Relaxed structures from a DFT study of a Si dangling bond (backed by three Si) near the interface of HfO2 on Si(001)

They can include metastable forms and reference structures, such as a clean host or a free molecule. Learned potentials proposed many of the starting structures, and made any amorphous part.

A reaction's end (H6Hf39NO90Si104, net moment 1 μB), relaxed in r2SCAN:
240
Lattice="10.8885 0 0 0 10.8885 0 -0.3885 -0.5417 31.6355" pbc="T T T"
O 1.336 9.352 0.159
O 1.197 4.15 0.273
Si 7.647 8.383 0.381
Si 0.164 10.479 0.4
Si 5.37 10.713 0.426
Si 2.407 3.071 0.541
Si 10.871 5.189 0.646
Si 7.455 3.179 0.729
Si 5.836 4.972 0.719
Si 2.4 8.22 0.678
Si 1.239 1.313 1.674
Si 9.332 9.476 1.691
Si 6.545 1.338 1.837
Si 9.31 4.024 1.921
Si 3.98 4.105 1.919
Si 6.703 6.795 1.89
Si 3.936 9.501 1.87
Si 1.146 6.747 1.958
Si 8.021 -0.018 3.103
Si 10.733 2.603 3.139
Si 2.559 0.016 3.165
Si 5.289 8.126 3.219
Si 10.636 8.152 3.191
Si 5.226 2.66 3.272
Si 2.593 5.444 3.262
Si 8.059 5.472 3.287
Si 9.361 1.304 4.533
Si 1.198 4.018 4.52
Si 1.163 9.525 4.506
Si 6.673 9.517 4.518
Si 3.882 1.318 4.615
Si 6.634 4.065 4.562
Si 3.918 6.808 4.612
Si 9.39 6.805 4.644
Si 5.299 -0.038 5.906
Si 10.708 -0.037 5.911
Si 2.533 2.698 5.941
Si 8.011 2.691 5.893
Si 5.276 5.419 5.938
Si 10.765 5.402 5.918
Si 2.524 8.174 5.905
Si 7.995 8.17 5.934
Si 1.169 1.333 7.274
Si 6.649 1.334 7.275
Si 3.909 4.059 7.299
Si 9.372 4.054 7.253
Si 1.21 6.78 7.291
Si 6.639 6.798 7.276
Si 3.912 9.51 7.255
Si 9.361 9.506 7.302
Si 2.557 -0.015 8.608
Si 5.284 2.692 8.643
Si 10.716 2.703 8.627
Si 8.019 5.431 8.601
Si 5.256 8.143 8.617
Si 10.72 8.134 8.649
Si 8 -0.021 8.658
Si 2.565 5.427 8.667
Si 3.893 1.333 9.994
Si 9.372 1.354 10.001
Si 1.184 4.05 10.004
Si 6.665 4.085 9.966
Si 3.939 6.789 10.016
Si 9.361 6.759 10.006
Si 1.22 9.508 9.976
Si 6.601 9.498 9.989
Si -0.119 0.001 11.328
Si 8.028 2.755 11.335
Si 7.939 8.095 11.324
Si 5.237 -0.028 11.355
Si 2.547 2.697 11.371
Si 5.315 5.416 11.356
Si 10.73 5.405 11.38
Si 2.57 8.159 11.351
Si 9.333 9.505 12.548
Si 6.581 1.43 12.619
Si 3.925 4.069 12.705
Si 1.243 6.769 12.697
Si 1.208 1.351 12.775
Si 9.378 4.061 12.783
Si 6.639 6.734 12.788
Si 3.905 9.493 12.763
Si 7.997 0.056 13.806
Si 10.635 8.111 13.888
Si 2.539 -0.038 14.137
Si 5.307 2.775 14.067
Si 2.653 5.447 14.104
Si 5.244 8.097 14.118
Si -0.112 2.737 14.17
Si 8.007 5.368 14.188
Si 6.7 9.597 15.143
Si 9.253 1.327 15.302
Si 1.073 9.405 15.274
Si 9.477 6.755 15.402
Si 1.328 4.106 15.516
Si 6.61 4.026 15.595
Si 3.969 6.756 15.637
Si 3.58 0.935 16.041
Si 8.132 8.339 16.428
Si 10.345 10.594 16.535
Si 2.001 7.683 16.555
Si 0.373 5.892 16.712
Si 5.576 -0.082 16.793
Si 7.674 2.282 16.777
Si 2.901 3.021 16.958
H 2.697 0.211 17.07
Si 5.197 5.229 17.095
O 9.196 9.488 17.188
O 6.622 1.101 17.3
O 7.02 7.624 17.327
O 4.077 4.055 17.515
O 10.656 0.389 18.005
H 8.36 2.833 17.971
O 5.132 9.79 18.018
N 2.062 8.491 18.128
H 1.276 9.128 18.195
O 0.055 5.499 18.251
O 2.353 2.542 18.428
O 5.786 5.742 18.536
H 1.923 7.821 18.878
Hf 6.024 7.979 19.052
Hf 9.239 10.253 19.313
O 7.757 8.971 19.417
Hf 0.999 1.451 19.488
O 4 7.782 19.651
Hf 3.638 9.909 19.651
O 1.645 10.417 19.701
O 10.542 2.859 19.774
O 8.592 6.162 19.839
O 8.055 0.896 19.863
O 4.293 1.01 19.893
O 5.95 2.993 20.02
Hf 10.121 4.88 19.968
Hf 3.925 3.144 20.226
O 10.15 8.766 20.296
O 2.492 4.567 20.535
Hf 6.831 4.954 20.456
O 5.468 9.699 20.614
O 8.499 3.792 20.656
O 10.444 0.411 20.792
Hf 6.21 0.868 20.752
O 6.554 7.124 20.791
O 2.078 1.987 21.104
O 4.83 5.036 21.079
Hf 3.365 6.58 21.193
Hf 8.412 7.865 21.189
Hf 9.18 2.018 21.385
Hf 0.863 9.595 21.511
O 0.341 5.278 21.554
O 1.527 7.646 21.576
O 2.984 10.022 21.646
O 7.626 9.887 21.884
O 7.281 1.929 22.164
O 4.076 2.841 22.259
Hf 1.653 3.808 22.312
O 9.144 6.349 22.423
O 4.442 7.624 22.396
O 6.912 4.933 22.511
O 5.243 0.444 22.643
O -0.241 2.826 22.567
Hf 3.2 0.841 22.746
Hf 5.696 9.098 22.742
O 10.173 8.735 22.853
O 3.051 5.399 22.973
Hf 0.166 6.769 23.01
Hf 5.039 4.499 23.248
O 1.073 -0.239 23.274
O 7.427 7.97 23.271
O 9.196 0.781 23.413
O 2.036 2.248 23.692
Hf 8.612 9.757 23.731
Hf 7.839 6.015 24.022
Hf 0.201 1.485 24.098
Hf 6.793 1.48 24.083
O 0.865 5.043 24.07
O 6.051 3.254 24.428
O 1.646 7.727 24.357
O 6.675 10.352 24.442
O 3.298 -0.258 24.504
O 5.731 5.985 24.53
O 9.941 6.664 24.849
O 4.972 8.593 24.768
Hf 2.631 5.982 24.968
O 3.68 4.223 25.125
O 8.556 4.427 25.216
Hf 1.662 9.575 25.286
O 5.122 1.342 25.575
O 0.255 2.863 25.551
O 8.875 9.618 25.716
O 0.72 0.397 25.804
O 7.999 1.506 25.771
Hf 10.518 4.806 25.777
O 7.655 7.041 25.858
Hf 4.795 10.278 25.894
Hf 5.677 7.257 26.103
Hf 4.375 2.972 26.446
O 3.664 6.832 26.506
O 1.417 5.652 26.559
Hf 9.41 7.772 26.582
Hf 7.788 3.29 26.828
O 0.358 8.702 26.751
O 3.064 9.488 26.797
O 5.93 4.185 26.909
O 6.243 9.21 27.059
Hf 8.011 -0.128 27.314
Hf 0.474 1.826 27.371
O 2.499 2.692 27.365
O 9.765 3.377 27.359
O 9.897 5.991 27.517
O 4.496 0.343 27.939
O 9.821 0.494 27.878
O 7.09 1.708 28.016
Hf 2.327 6.668 28.131
O 6.119 6.739 28.121
O 8.898 8.897 28.228
O 1.436 0.222 28.559
O 7.827 4.33 28.741
O 3.669 5.294 28.7
Hf -0.065 9.721 28.698
O 4.729 2.957 28.781
Hf 3.132 9.936 28.811
Hf 5.859 4.895 28.882
Hf 10.071 4.622 29.022
O 1.654 8.467 29.015
O 0.519 2.977 29.103
O 6.944 -0.431 29.201
Hf 2.493 3.628 29.171
O 1.19 5.371 29.194
Hf 6.383 8.488 29.179
Hf 5.64 1.173 29.284
O 4.403 8.467 29.26
O 7.503 7.36 30.493
O 10.208 10.244 30.523
O 4.435 -0.019 30.656
O 2.777 2.423 30.744
O 5.371 4.87 30.802
H 7.28 2.301 30.885
O 9.763 5.118 30.92
H 2.663 6.999 31.159
O 6.101 9.024 31.585

A reaction's end (H6Hf39NO90Si104, net moment 1 μB), relaxed in r2SCAN:
240
Lattice="10.8885 0 0 0 10.8885 0 -0.3885 -0.5417 31.6355" pbc="T T T"
O 1.305 9.321 0.152
O 1.185 4.127 0.26
Si 7.62 8.357 0.373
Si 0.15 10.466 0.403
Si 5.338 10.685 0.421
Si 2.404 3.057 0.531
Si 7.427 3.159 0.726
Si 5.813 4.957 0.717
Si 10.867 5.171 0.651
Si 2.373 8.197 0.684
Si 1.23 1.295 1.672
Si 9.308 9.457 1.681
Si 6.518 1.313 1.829
Si 9.293 4.003 1.911
Si 3.962 4.087 1.925
Si 6.681 6.773 1.891
Si 3.91 9.476 1.875
Si 1.13 6.724 1.974
Si 7.994 -0.045 3.102
Si 10.712 2.579 3.137
Si 2.536 -0.007 3.174
Si 5.265 8.099 3.225
Si 10.608 8.129 3.195
Si 5.202 2.633 3.276
Si 2.573 5.417 3.276
Si 8.037 5.445 3.287
Si 9.339 1.278 4.534
Si 1.174 3.988 4.528
Si 1.138 9.499 4.516
Si 6.648 9.491 4.524
Si 3.859 1.291 4.625
Si 6.613 4.037 4.568
Si 3.897 6.78 4.625
Si 9.365 6.778 4.649
Si 5.272 -0.069 5.918
Si 10.679 -0.064 5.922
Si 7.988 2.661 5.902
Si 10.738 5.371 5.924
Si 2.497 8.142 5.918
Si 7.968 8.14 5.942
Si 2.506 2.666 5.953
Si 5.254 5.387 5.952
Si 1.143 1.301 7.29
Si 6.623 1.302 7.286
Si 3.882 4.026 7.313
Si 9.349 4.023 7.266
Si 1.181 6.743 7.303
Si 6.616 6.768 7.292
Si 3.889 9.473 7.272
Si 9.332 9.475 7.315
Si 2.528 -0.055 8.62
Si 10.69 2.673 8.647
Si 7.995 5.399 8.614
Si 5.229 8.105 8.641
Si 7.967 -0.056 8.672
Si 5.256 2.655 8.656
Si 2.533 5.39 8.683
Si 10.689 8.094 8.66
Si 3.864 1.292 10.007
Si 9.338 1.321 10.011
Si 1.156 4.017 10.036
Si 6.636 4.054 9.973
Si 3.906 6.746 10.036
Si 9.331 6.726 10.029
Si 1.191 9.462 9.987
Si 6.573 9.464 10.016
Si 10.73 -0.049 11.32
Si 7.993 2.719 11.338
Si 7.909 8.059 11.35
Si 5.204 -0.063 11.378
Si 2.518 2.643 11.387
Si 5.272 5.363 11.367
Si 10.704 5.382 11.408
Si 2.539 8.114 11.369
Si 6.556 1.403 12.624
Si 9.313 9.469 12.57
Si 3.92 3.989 12.721
Si 1.23 6.73 12.739
Si 1.172 1.272 12.77
Si 9.342 4.026 12.787
Si 6.58 6.699 12.793
Si 3.863 9.452 12.788
Si 7.96 0.018 13.786
Si 10.646 8.115 13.909
Si -0.15 2.661 14.133
Si 5.25 2.659 14.122
Si 2.63 5.368 14.084
Si 5.191 8.052 14.144
Si 2.526 -0.057 14.175
Si 7.942 5.334 14.166
Si 6.662 9.574 15.142
Si 9.202 1.293 15.287
Si 9.406 6.736 15.345
Si 1.062 9.409 15.372
Si 1.307 3.993 15.473
Si 3.954 1.266 15.561
Si 6.566 3.995 15.594
Si 3.906 6.672 15.649
Si 1.831 7.473 16.416
Si 8.11 8.33 16.399
Si 10.301 10.588 16.526
Si 0.232 5.727 16.567
Si 5.556 -0.031 16.736
Si 7.663 2.277 16.762
Si 2.923 2.933 16.875
Si 5.142 5.175 17.103
O 9.175 9.461 17.197
O 6.625 1.094 17.34
O 7.004 7.623 17.329
O 4.032 3.989 17.598
H 8.373 2.832 17.944
O 10.608 0.389 18.008
O 5.015 9.875 17.973
O -0.01 5.47 18.172
N 1.659 7.799 18.241
O 2.353 2.31 18.281
O 5.729 5.75 18.533
H 1.341 8.743 18.494
H 0.996 7.118 18.628
H 2.581 7.695 18.728
Hf 5.997 7.997 18.998
Hf 9.221 10.244 19.291
Hf 1 1.398 19.44
O 7.716 8.994 19.401
O 1.716 10.279 19.518
O 3.918 7.914 19.575
Hf 3.75 10.087 19.735
O 10.588 2.846 19.753
O 8.603 6.166 19.844
O 8.102 0.926 19.883
O 4.357 1.118 19.917
Hf 10.129 4.864 19.931
O 5.991 3.043 20.053
Hf 3.942 3.218 20.176
O 10.138 8.761 20.281
Hf 6.852 4.981 20.446
O 2.493 4.603 20.471
O 8.53 3.794 20.645
O 6.532 7.141 20.729
O 5.517 9.778 20.653
O 10.51 0.385 20.774
Hf 6.276 0.975 20.777
O 2.095 1.996 21.047
O 4.834 5.091 21.059
Hf 3.391 6.647 21.197
Hf 8.392 7.872 21.168
Hf 9.241 2.029 21.377
O 0.348 5.3 21.514
Hf 0.876 9.61 21.495
O 1.549 7.67 21.558
O 2.963 10.124 21.641
O 7.68 9.916 21.88
O 7.351 1.979 22.194
O 4.039 2.926 22.223
Hf 1.679 3.836 22.271
O 4.461 7.727 22.349
O 9.157 6.383 22.419
O -0.198 2.851 22.547
O 6.923 4.964 22.495
O 5.27 0.532 22.649
Hf 3.22 0.913 22.757
O 10.227 8.763 22.843
Hf 5.747 9.178 22.772
O 3.054 5.468 22.94
Hf 0.181 6.784 22.991
Hf 5.039 4.549 23.231
O 7.442 7.993 23.242
O 1.091 -0.21 23.27
O 9.251 0.8 23.403
O 2.056 2.302 23.681
Hf 8.664 9.782 23.719
Hf 7.861 6.036 24.021
Hf 0.23 1.516 24.099
Hf 6.828 1.516 24.11
O 0.88 5.068 24.051
O 1.664 7.76 24.335
O 5.993 3.262 24.396
O 6.719 10.384 24.406
O 3.326 -0.204 24.501
O 5.752 6.022 24.511
O 9.96 6.686 24.836
O 4.999 8.638 24.763
Hf 2.636 6.022 24.965
O 3.691 4.273 25.098
O 8.567 4.446 25.224
Hf 1.677 9.605 25.274
O 0.278 2.896 25.547
O 5.179 1.357 25.625
O 8.883 9.645 25.709
O 0.749 0.434 25.798
O 8.028 1.539 25.779
Hf 10.54 4.837 25.775
O 7.678 7.079 25.837
Hf 4.787 10.305 25.923
Hf 5.703 7.29 26.096
Hf 4.413 3.022 26.417
O 3.687 6.873 26.485
O 1.437 5.699 26.557
Hf 9.437 7.8 26.576
O 0.371 8.742 26.721
O 3.062 9.528 26.794
Hf 7.833 3.308 26.872
O 5.975 4.205 26.901
O 6.248 9.225 27.057
Hf 8.034 -0.12 27.33
O 2.539 2.717 27.347
Hf 0.507 1.854 27.371
O 9.81 3.416 27.366
O 9.917 6.023 27.514
O 9.842 0.528 27.872
O 4.516 0.337 27.962
O 7.122 1.712 28.037
Hf 2.391 6.711 28.139
O 6.146 6.751 28.103
O 8.927 8.927 28.217
O 1.455 0.251 28.559
O 3.717 5.304 28.663
Hf -0.051 9.749 28.703
O 4.765 2.965 28.765
O 7.855 4.341 28.752
Hf 3.136 9.964 28.84
Hf 5.89 4.91 28.89
Hf 10.138 4.66 29.03
O 1.648 8.496 29.007
O 0.567 3.007 29.095
O 6.946 -0.439 29.207
Hf 2.544 3.643 29.162
O 1.244 5.402 29.188
O 4.348 8.406 29.195
Hf 6.343 8.488 29.189
Hf 5.664 1.182 29.3
O 7.467 7.339 30.475
O 10.217 10.257 30.52
O 4.407 -0.068 30.628
O 2.794 2.431 30.736
O 5.355 4.861 30.796
H 7.239 2.281 30.874
O 9.788 5.132 30.917
H 2.639 6.98 31.161
O 6.06 8.99 31.554

A reaction's end (H6Hf39NO90Si104, net moment 1 μB), relaxed in r2SCAN:
240
Lattice="10.8885 0 0 0 10.8885 0 -0.3885 -0.5417 31.6355" pbc="T T T"
O 1.331 9.335 0.156
O 1.2 4.138 0.27
Si 7.641 8.37 0.375
Si 0.166 10.469 0.4
Si 5.363 10.702 0.427
Si 2.416 3.063 0.53
Si 7.45 3.168 0.726
Si 5.832 4.962 0.718
Si 10.878 5.179 0.652
Si 2.397 8.206 0.681
Si 1.245 1.302 1.669
Si 9.331 9.463 1.687
Si 6.544 1.325 1.837
Si 9.31 4.01 1.916
Si 3.982 4.091 1.923
Si 6.702 6.781 1.888
Si 3.934 9.486 1.873
Si 1.15 6.734 1.968
Si 8.02 -0.034 3.104
Si 10.733 2.587 3.136
Si 2.557 0.002 3.168
Si 5.288 8.109 3.222
Si 10.634 8.138 3.197
Si 5.225 2.643 3.278
Si 2.595 5.427 3.27
Si 8.057 5.456 3.286
Si 9.364 1.287 4.535
Si 1.197 3.997 4.523
Si 1.165 9.509 4.515
Si 6.673 9.499 4.52
Si 3.881 1.298 4.62
Si 6.636 4.048 4.568
Si 3.921 6.789 4.62
Si 9.389 6.786 4.647
Si 5.297 -0.06 5.911
Si 10.707 -0.053 5.92
Si 2.532 2.676 5.946
Si 8.014 2.672 5.9
Si 5.278 5.399 5.949
Si 10.763 5.379 5.919
Si 7.994 8.15 5.938
Si 2.527 8.154 5.916
Si 1.171 1.315 7.287
Si 6.647 1.311 7.278
Si 3.907 4.035 7.305
Si 9.376 4.034 7.265
Si 1.206 6.753 7.293
Si 6.643 6.778 7.288
Si 3.922 9.483 7.272
Si 9.36 9.484 7.307
Si 2.558 -0.043 8.615
Si 5.282 2.666 8.648
Si 10.72 2.686 8.647
Si 8.021 5.41 8.614
Si 5.268 8.118 8.645
Si 7.995 -0.046 8.662
Si 2.56 5.404 8.672
Si 10.714 8.102 8.653
Si 3.896 1.303 10.001
Si 9.366 1.327 10.001
Si 1.186 4.039 10.032
Si 6.662 4.061 9.969
Si 9.359 6.737 10.03
Si 3.936 6.756 10.026
Si 1.222 9.467 9.973
Si 6.622 9.473 10.022
Si -0.131 -0.049 11.31
Si 8.023 2.726 11.334
Si 5.239 -0.056 11.371
Si 2.553 2.668 11.38
Si 5.3 5.377 11.364
Si 10.729 5.401 11.418
Si 2.571 8.126 11.363
Si 7.96 8.071 11.38
Si 6.589 1.408 12.621
Si 9.388 9.472 12.616
Si 1.196 1.287 12.732
Si 3.943 4.018 12.728
Si 1.258 6.76 12.749
Si 9.363 4.036 12.785
Si 6.6 6.712 12.799
Si 3.897 9.461 12.776
Si 7.983 0.012 13.804
Si -0.145 8.139 14.016
Si 2.562 -0.026 14.131
Si -0.135 2.648 14.116
Si 5.286 2.681 14.131
Si 2.646 5.382 14.114
Si 7.972 5.352 14.176
Si 5.196 8.053 14.165
Si 6.693 9.551 15.152
Si 9.236 1.282 15.292
Si 9.451 6.728 15.373
Si 3.987 1.27 15.541
Si 1.316 3.961 15.455
Si 6.601 4.011 15.604
Si 3.891 6.698 15.693
Si 1.329 9.541 15.655
Si 8.134 8.312 16.438
Si 0.228 5.642 16.614
Si 1.795 7.4 16.645
Si 10.327 10.591 16.576
Si 5.579 -0.037 16.744
Si 7.698 2.283 16.774
H 2.274 9.955 16.831
Si 2.926 2.909 16.878
Si 5.14 5.173 17.112
O 9.186 9.463 17.205
O 6.653 1.098 17.317
O 6.998 7.615 17.33
O 4.029 3.979 17.573
O 10.557 0.429 18.044
H 8.4 2.822 17.966
O 5.05 9.886 17.981
O -0.117 5.286 18.159
N 1.376 7.858 18.234
O 2.329 2.302 18.272
O 5.726 5.737 18.537
H 1.435 8.796 18.609
H 0.765 7.266 18.776
Hf 5.978 7.997 19.015
Hf 9.21 10.239 19.326
O 7.707 8.985 19.406
Hf 0.981 1.405 19.465
O 3.934 7.922 19.571
O 1.674 10.316 19.579
Hf 3.704 10.027 19.715
O 10.551 2.827 19.809
O 8.072 0.912 19.898
O 4.325 1.09 19.919
O 8.569 6.157 19.851
O 5.965 3.03 20.044
Hf 10.081 4.841 19.967
Hf 3.925 3.194 20.198
O 10.106 8.755 20.327
Hf 6.817 4.97 20.45
O 2.469 4.584 20.469
O 5.491 9.769 20.648
O 8.485 3.779 20.67
O 6.506 7.139 20.743
O 10.477 0.381 20.803
Hf 6.236 0.942 20.784
O 2.078 1.995 21.066
O 4.802 5.083 21.051
Hf 3.334 6.651 21.121
Hf 8.364 7.863 21.182
Hf 9.207 2.011 21.404
O 0.332 5.301 21.525
Hf 0.856 9.607 21.513
O 1.517 7.67 21.579
O 2.957 10.096 21.648
O 7.642 9.903 21.887
O 7.307 1.963 22.205
O 4.034 2.909 22.233
Hf 1.654 3.839 22.278
O 4.415 7.695 22.326
O 9.132 6.372 22.425
O 6.889 4.96 22.501
O -0.231 2.855 22.569
O 5.238 0.507 22.658
Hf 3.195 0.896 22.755
Hf 5.696 9.14 22.759
O 3.023 5.467 22.924
O 10.198 8.763 22.881
Hf 0.156 6.786 22.998
Hf 5 4.559 23.22
O 1.082 -0.209 23.277
O 7.408 7.981 23.251
O 9.232 0.79 23.404
O 2.036 2.295 23.684
Hf 8.623 9.779 23.725
Hf 7.832 6.027 24.025
Hf 0.211 1.514 24.102
Hf 6.776 1.513 24.113
O 0.858 5.069 24.057
O 1.636 7.763 24.344
O 5.942 3.262 24.41
O 6.678 10.378 24.426
O 3.302 -0.214 24.51
O 5.724 6.016 24.517
O 9.934 6.678 24.844
O 4.964 8.618 24.759
Hf 2.614 6.028 24.948
O 3.654 4.276 25.086
O 8.545 4.437 25.222
Hf 1.658 9.604 25.278
O 5.146 1.35 25.625
O 0.26 2.891 25.553
O 8.86 9.639 25.716
O 0.724 0.427 25.805
O 7.998 1.539 25.774
Hf 10.518 4.832 25.775
O 7.653 7.064 25.846
Hf 4.778 10.294 25.913
Hf 5.676 7.28 26.1
Hf 4.396 3.03 26.393
O 1.412 5.694 26.549
O 3.664 6.858 26.489
Hf 9.41 7.794 26.577
O 0.349 8.734 26.735
O 3.051 9.509 26.798
Hf 7.811 3.307 26.868
O 5.954 4.211 26.898
O 6.231 9.217 27.056
Hf 8.016 -0.116 27.325
O 2.522 2.716 27.341
Hf 0.49 1.849 27.372
O 9.787 3.406 27.369
O 9.896 6.015 27.518
O 9.825 0.52 27.875
O 4.499 0.332 27.958
O 7.106 1.717 28.034
Hf 2.349 6.695 28.124
O 6.124 6.75 28.112
O 8.901 8.919 28.224
O 1.441 0.242 28.561
O 3.69 5.307 28.675
Hf -0.065 9.741 28.694
O 4.745 2.969 28.764
O 7.834 4.343 28.755
Hf 3.126 9.95 28.828
Hf 5.867 4.908 28.887
Hf 10.11 4.65 29.029
O 1.642 8.482 29.007
O 0.548 2.998 29.1
O 6.938 -0.43 29.2
Hf 2.526 3.638 29.155
O 1.216 5.39 29.184
O 4.374 8.443 29.239
Hf 6.36 8.492 29.183
Hf 5.641 1.183 29.288
O 7.486 7.35 30.481
O 10.215 10.245 30.523
O 4.426 -0.035 30.651
O 2.794 2.432 30.734
O 5.356 4.865 30.801
H 7.27 2.287 30.881
O 9.783 5.127 30.924
H 2.659 6.986 31.16
O 6.09 9.011 31.573

A reaction's end (H6Hf39NO90Si104, net moment 1 μB), relaxed in r2SCAN:
240
Lattice="10.8885 0 0 0 10.8885 0 -0.3885 -0.5417 31.6355" pbc="T T T"
O 1.305 9.321 0.152
O 1.185 4.127 0.26
Si 7.62 8.357 0.372
Si 0.15 10.466 0.403
Si 5.338 10.684 0.421
Si 2.404 3.057 0.531
Si 7.427 3.158 0.725
Si 5.813 4.956 0.717
Si 10.867 5.171 0.651
Si 2.373 8.196 0.684
Si 1.231 1.295 1.672
Si 9.308 9.457 1.681
Si 6.518 1.313 1.829
Si 9.293 4.003 1.911
Si 3.962 4.087 1.925
Si 6.681 6.773 1.891
Si 3.909 9.476 1.875
Si 1.13 6.724 1.974
Si 7.994 -0.045 3.102
Si 10.712 2.579 3.137
Si 2.536 -0.007 3.174
Si 5.265 8.099 3.225
Si 10.608 8.129 3.195
Si 5.202 2.633 3.276
Si 2.574 5.417 3.276
Si 8.037 5.445 3.287
Si 9.338 1.278 4.534
Si 1.174 3.988 4.528
Si 1.138 9.498 4.516
Si 6.648 9.491 4.524
Si 3.859 1.291 4.625
Si 6.613 4.037 4.568
Si 3.897 6.78 4.625
Si 9.365 6.778 4.649
Si 5.272 -0.069 5.918
Si 10.679 -0.064 5.921
Si 7.988 2.661 5.902
Si 10.738 5.371 5.924
Si 2.497 8.142 5.918
Si 7.968 8.14 5.942
Si 2.506 2.666 5.953
Si 5.254 5.387 5.952
Si 1.143 1.301 7.29
Si 6.623 1.302 7.286
Si 3.882 4.026 7.313
Si 9.349 4.023 7.266
Si 1.181 6.743 7.303
Si 6.616 6.768 7.292
Si 3.889 9.473 7.272
Si 9.332 9.475 7.314
Si 2.528 -0.055 8.62
Si 10.69 2.672 8.647
Si 7.995 5.399 8.614
Si 5.229 8.105 8.641
Si 7.967 -0.056 8.671
Si 5.256 2.655 8.656
Si 2.533 5.39 8.683
Si 10.689 8.094 8.66
Si 3.863 1.292 10.007
Si 9.338 1.321 10.011
Si 1.156 4.017 10.036
Si 6.636 4.054 9.973
Si 3.906 6.746 10.036
Si 9.331 6.726 10.029
Si 1.191 9.462 9.987
Si 6.573 9.464 10.016
Si 10.73 -0.049 11.32
Si 7.993 2.719 11.338
Si 7.909 8.059 11.35
Si 5.204 -0.063 11.378
Si 2.518 2.643 11.387
Si 5.272 5.363 11.367
Si 10.704 5.382 11.408
Si 2.539 8.114 11.369
Si 6.556 1.403 12.624
Si 9.313 9.469 12.569
Si 3.92 3.988 12.721
Si 1.23 6.73 12.739
Si 1.172 1.272 12.77
Si 9.342 4.025 12.787
Si 6.58 6.699 12.793
Si 3.863 9.452 12.787
Si 7.96 0.018 13.786
Si 10.646 8.115 13.909
Si -0.15 2.661 14.133
Si 5.25 2.659 14.122
Si 2.63 5.367 14.084
Si 5.191 8.052 14.143
Si 2.526 -0.057 14.174
Si 7.942 5.334 14.166
Si 6.662 9.574 15.142
Si 9.202 1.292 15.287
Si 9.406 6.736 15.345
Si 1.062 9.409 15.372
Si 1.307 3.993 15.473
Si 3.954 1.266 15.561
Si 6.567 3.995 15.594
Si 3.906 6.672 15.649
Si 1.83 7.474 16.416
Si 8.11 8.331 16.399
Si 10.301 10.588 16.526
Si 0.232 5.727 16.567
Si 5.556 -0.032 16.736
Si 7.663 2.277 16.761
Si 2.923 2.933 16.875
Si 5.143 5.174 17.103
O 9.175 9.461 17.197
O 6.625 1.094 17.34
O 7.004 7.623 17.329
O 4.032 3.989 17.599
H 8.374 2.83 17.944
O 10.608 0.389 18.007
O 5.015 9.875 17.973
O -0.011 5.47 18.172
N 1.659 7.8 18.242
O 2.353 2.31 18.281
O 5.729 5.75 18.533
H 1.342 8.744 18.494
H 0.995 7.12 18.629
H 2.581 7.695 18.727
Hf 5.997 7.997 18.998
Hf 9.221 10.244 19.291
Hf 1 1.398 19.44
O 7.716 8.994 19.401
O 1.716 10.279 19.517
O 3.918 7.914 19.575
Hf 3.75 10.087 19.734
O 10.587 2.846 19.753
O 8.603 6.166 19.844
O 8.102 0.926 19.883
O 4.357 1.118 19.917
Hf 10.129 4.864 19.93
O 5.991 3.043 20.053
Hf 3.942 3.219 20.175
O 10.138 8.761 20.28
Hf 6.852 4.981 20.446
O 2.493 4.604 20.471
O 8.53 3.794 20.645
O 6.532 7.142 20.73
O 5.517 9.778 20.653
O 10.51 0.385 20.774
Hf 6.275 0.975 20.777
O 2.095 1.996 21.047
O 4.834 5.092 21.059
Hf 3.39 6.648 21.197
Hf 8.392 7.872 21.168
Hf 9.241 2.029 21.376
O 0.347 5.3 21.514
Hf 0.876 9.61 21.495
O 1.549 7.67 21.558
O 2.962 10.125 21.641
O 7.68 9.916 21.88
O 7.351 1.98 22.194
O 4.038 2.927 22.223
Hf 1.679 3.836 22.271
O 4.46 7.728 22.348
O 9.156 6.383 22.419
O -0.199 2.851 22.547
O 6.923 4.964 22.495
O 5.269 0.532 22.649
Hf 3.22 0.914 22.757
O 10.226 8.763 22.843
Hf 5.747 9.179 22.772
O 3.054 5.469 22.94
Hf 0.181 6.784 22.991
Hf 5.039 4.549 23.23
O 7.442 7.993 23.242
O 1.091 -0.21 23.27
O 9.251 0.8 23.403
O 2.055 2.302 23.681
Hf 8.664 9.782 23.719
Hf 7.861 6.036 24.021
Hf 0.23 1.516 24.099
Hf 6.828 1.516 24.11
O 0.88 5.068 24.051
O 1.663 7.76 24.335
O 5.992 3.261 24.396
O 6.719 10.384 24.406
O 3.326 -0.204 24.501
O 5.752 6.023 24.511
O 9.96 6.686 24.836
O 4.999 8.638 24.763
Hf 2.635 6.023 24.965
O 3.691 4.274 25.098
O 8.567 4.446 25.224
Hf 1.676 9.605 25.274
O 0.278 2.896 25.547
O 5.179 1.357 25.626
O 8.882 9.645 25.709
O 0.748 0.434 25.798
O 8.028 1.539 25.779
Hf 10.54 4.837 25.775
O 7.678 7.078 25.837
Hf 4.787 10.305 25.923
Hf 5.703 7.29 26.096
Hf 4.413 3.022 26.417
O 3.687 6.873 26.485
O 1.437 5.699 26.557
Hf 9.437 7.801 26.576
O 0.371 8.742 26.721
O 3.062 9.528 26.794
Hf 7.833 3.309 26.873
O 5.975 4.205 26.9
O 6.248 9.225 27.057
Hf 8.033 -0.12 27.33
O 2.539 2.717 27.347
Hf 0.507 1.854 27.371
O 9.81 3.416 27.366
O 9.917 6.023 27.514
O 9.842 0.528 27.872
O 4.515 0.336 27.962
O 7.122 1.712 28.037
Hf 2.391 6.711 28.139
O 6.146 6.751 28.103
O 8.926 8.927 28.217
O 1.454 0.251 28.559
O 3.717 5.304 28.663
Hf -0.051 9.75 28.703
O 4.765 2.965 28.765
O 7.855 4.341 28.752
Hf 3.136 9.964 28.84
Hf 5.89 4.91 28.89
Hf 10.138 4.66 29.03
O 1.647 8.496 29.007
O 0.567 3.007 29.095
O 6.946 -0.44 29.207
Hf 2.544 3.643 29.162
O 1.244 5.402 29.188
O 4.348 8.405 29.195
Hf 6.342 8.488 29.189
Hf 5.664 1.182 29.3
O 7.467 7.339 30.475
O 10.217 10.257 30.52
O 4.407 -0.068 30.628
O 2.795 2.43 30.735
O 5.355 4.86 30.796
H 7.239 2.281 30.874
O 9.788 5.132 30.917
H 2.638 6.98 31.161
O 6.059 8.99 31.554
